{"formula": "Pb4SSeTe2", "sg": "Pmm2", "case": "+1.6% biaxial strain in the (001) plane", "xc": "PET-MAD-S 1.6 (machine-learned potential)", "energy relative to the unstrained cell [meV/atom]": 3.738, "mean in-plane stress, positive in tension [GPa]": 1.168}
{"formula": "ZnCdSn2O6", "sg": "R3", "xc": "PBEsol", "density [g/cm³]": 6.956, "mean distance to the nearest neighbour [Å]": 2.065, "lattice constant a [Å]": 5.415, "lattice constant c [Å]": 14.42, "mean distance from the Zn site to its 6 nearest neighbours [Å]": 2.172}
{"formula": "tetragonal Cu2 F1 N1", "sg": "P-4m2", "xc": "PBE+D3(BJ)", "density of states within about 0.2 eV of the Fermi level [states/eV per atom]": 0.320, "mean Fermi velocity [10⁵ m/s]": 3.565}
{"formula": "rhombohedral Al2 As1 P1", "sg": "R3m", "xc": "r²SCAN", "hole mass (harmonic mean over directions) [m_e]": 0.308}